Simulation summary

- YHBrI (P-3m1), sheet, 3 layers: rVV10 hole effective mass m$_h$* harmonically averaged over directions 1.037 m0
- ZnMgCdO$_3$ (Cmc2$_1$): SCAN+rVV10 hole effective mass m$_h$* harmonically averaged over directions 0.809 m0
- Cs$_2$HOCl (P2$_1$/m): DFT (PBEsol) (remark: doubtful) hole effective mass m$_h$* harmonically averaged over directions 3.326 m0
- Sn$_2$Hg$_3$Rb$_2$S$_8$ (P$\bar{1}$): DFT (PBEsol) hole effective mass m$_h$* harmonically averaged over directions 1.209 m0, VRH shear modulus G 7.36 GPa, VRH Young's modulus 19.34 GPa, max. Γ phonon freq. (computed cell) 342.7 cm-1, Poisson's ratio (Voigt–Reuss–Hill average) 0.314, longitudinal sound velocity v$_l$ (polycrystalline) 2.328 km s⁻¹
- InAlBa$_3$O$_6$ (Cmcm): DFT (r2SCAN) hole effective mass m$_h$* harmonically averaged over directions 1.252 m0, mixing enthalpy with respect to I4/mmm Ba$_3$In$_2$O$_6$ and I4/mmm Ba$_3$Al$_2$O$_6$ -15.16 meV atom⁻¹
- GaSiO$_3$ (P$\bar{3}$1m): DFT (PBEsol) hole effective mass m$_h$* harmonically averaged over directions 0.575 m0, VRH shear modulus G 74.47 GPa, VRH Young's modulus 191.6 GPa, elastic stiffness coefficient c$_{11}$ 350.8 GPa, elastic stiffness coefficient c$_{12}$ 101.9 GPa
- GaYI$_4$ (C2/m), 2D sheet, 2 ML: r2SCAN+rVV10 hole effective mass m$_h$* harmonically averaged over directions 0.528 m0
- ordered YGa$_2$Sc$_{0.5}$Al$_{0.5}$N$_4$ (Amm2): DFT (PBEsol) hole effective mass m$_h$* harmonically averaged over directions 2.099 m0, optical transition energy (median) 5.788 eV, mixing enthalpy with respect to Pmm2 YGa$_2$AlN$_4$ and Pmm2 YGa$_2$ScN$_4$ 4.978 meV atom⁻¹
- In$_9$Al$_3$P$_2$Sb$_{10}$ (Cm): DFT (r2SCAN) hole effective mass m$_h$* harmonically averaged over directions 0.086 m0, mixing enthalpy with respect to Pmm2 In$_6$PSb$_5$ and Pmm2 Al$_6$PSb$_5$ 1.659 meV atom⁻¹
- Bi$_2$Sr$_2$O$_2$S$_3$ (C2/m): BLYP hole effective mass m$_h$* harmonically averaged over directions 0.577 m0
- ScYLa$_2$O$_6$ (P2$_1$/c): DFT (PBEsol) hole effective mass m$_h$* harmonically averaged over directions 1.788 m0, VRH shear modulus G 70.67 GPa, VRH Young's modulus 184.2 GPa, Poisson's ratio (Voigt–Reuss–Hill average) 0.303, longitudinal sound velocity v$_l$ (polycrystalline) 6.446 km s⁻¹
- Rb$_4$I$_3$BrF$_4$ (Amm2): DFT (PBEsol) hole effective mass m$_h$* harmonically averaged over directions 1.246 m0, mixing enthalpy with respect to I4/mmm RbIF and I4/mmm RbBrF -4.396 meV atom⁻¹
- ZnSbI (Cmcm): PBEsol+D3(BJ) hole effective mass m$_h$* harmonically averaged over directions 0.204 m0
- NaCN$_4$H$_3$O (Pmma), 2D sheet, 1-layer: rev-vdW-DF2 (remark: doubtful) hole effective mass m$_h$* harmonically averaged over directions 1.990 m0
- Al$_4$Ga$_6$As$_3$NP$_6$ (C2): DFT (r2SCAN) hole effective mass m$_h$* harmonically averaged over directions 0.294 m0, mixing enthalpy with respect to I$\bar{4}$m2 Ga$_3$Al$_2$N$_2$P$_3$ and I$\bar{4}$m2 Ga$_3$Al$_2$As$_2$P$_3$ 5.805 meV atom⁻¹
- ZnInAsTe (R3m): r2SCAN+rVV10 hole effective mass m$_h$* harmonically averaged over directions 0.402 m0
- 2H-SnS2 (P-3m1): PBEsol+D3(BJ) hole effective mass m$_h$* harmonically averaged over directions 1.072 m0
- ScAlO$_3$ (scandium aluminate) (P2$_1$/m): r2SCAN+rVV10 (remark: doubtful) hole effective mass m$_h$* harmonically averaged over directions 2.241 m0
- ordered K$_{0.5}$Rb$_{0.5}$CdF$_3$ (Fm$\bar{3}$m): r2SCAN+D3(BJ) (remark: doubtful) hole effective mass m$_h$* harmonically averaged over directions 0.919 m0
- Ba6Au3SbAs2 (Immm): DFT (PBEsol) (remark: doubtful) hole effective mass m$_h$* harmonically averaged over directions 0.456 m0
- LaSeS (Cm): DFT (PBEsol) (remark: doubtful) hole effective mass m$_h$* harmonically averaged over directions 0.568 m0
- OsRu$_2$P$_{12}$ (P1): DFT (r2SCAN) (remark: doubtful) hole effective mass m$_h$* harmonically averaged over directions 0.585 m0
- Sn$_2$SrTe$_3$ (P$\bar{3}$m1): DFT (r2SCAN) hole effective mass m$_h$* harmonically averaged over directions 0.174 m0
- LaCaPTe (R3m): DFT (LDA) hole effective mass m$_h$* harmonically averaged over directions 0.321 m0
- NiS$_6$F$_2$ (C2/m): rVV10 (remark: not the ground state) hole effective mass m$_h$* harmonically averaged over directions 1.809 m0, largest single-site spin moment (m$_{max}$) 1.541 Bohr magnetons
- Zn$_3$Cd$_3$Te$_2$S$_2$Se$_2$ (Cm): DFT (r2SCAN) hole effective mass m$_h$* harmonically averaged over directions 0.285 m0, mixing enthalpy with respect to Cm Cd$_3$Zn$_3$S$_4$Se$_2$ and Cm Cd$_3$Zn$_3$Te$_4$Se$_2$ 21.41 meV atom⁻¹
- Bi$_5$SbTe$_4$S$_5$ (Cm): rev-vdW-DF2 (remark: doubtful: the gap is so narrow that the bands may be inverted) hole effective mass m$_h$* harmonically averaged over directions 0.676 m0
- Cs2NaLiTeSe (I212121): BEEF-vdW hole effective mass m$_h$* harmonically averaged over directions 1.021 m0
- ThSe2Cl2 (C2/m): HSE06+D3(BJ) (remark: doubtful) hole effective mass m$_h$* harmonically averaged over directions 1.115 m0
- ScY$_7$O$_{12}$ (Pm): DFT (LDA) (remark: doubtful) hole effective mass m$_h$* harmonically averaged over directions 1.410 m0
- MgCdZnS3 (P63mc): EV93 hole effective mass m$_h$* harmonically averaged over directions 0.740 m0
- CsKO8Br2 (R-3m): LAK (remark: doubtful) hole effective mass m$_h$* harmonically averaged over directions 6.989 m0